DFT results

Ga2AlP2As in P3m1 by DFT (r2SCAN) => bulk modulus B_0 84 GPa
Nb4Co7Ge6 in Im-3m by SevenNet-0 (machine-learned potential) (remark: without LO-TO splitting) => ω_max(Γ) 267 cm⁻¹